Calculated properties

- single Ru adatom on Ir-substituted Ta(110) (Ir in 1/4 of the top layer): r2SCAN+rVV10 (remark: the added element's arrangement is assumed) energy change on exchange with a surface atom 0.257 eV
- single Ru adatom on Si-substituted W(110) (Si in 1/4 of the top layer): r2SCAN+rVV10 (remark: the added element's arrangement is assumed) energy change on exchange with a surface atom -0.606 eV
- single Ru adatom on Mg-substituted Mo(110) (Mg in 1/4 of the top layer): r2SCAN+rVV10 (remark: the added element's arrangement is assumed) energy change on exchange with a surface atom -0.993 eV
- a single Mo adatom on one layer of pseudomorphic Co on Ru(0001): GGA-PBEsol (remark: the adatom is metastable, as it's lower once it enters or rearranges the surface; it's partly embedded in the top layer; the added element's arrangement is assumed) energy change on exchange with a surface atom -0.390 eV
- a single Ru adatom on Co(0001) with Ge in a quarter of its top layer: RPBE (remark: functionals disagree on its spin; the added element's arrangement is assumed) energy change on exchange with a surface atom -1.474 eV
- a single Mo adatom on Cu(110) under 1.5% of biaxial tension: r2SCAN+rVV10 (remark: the adatom is metastable, as it's lower once it enters or rearranges the surface) energy change on exchange with a surface atom -0.421 eV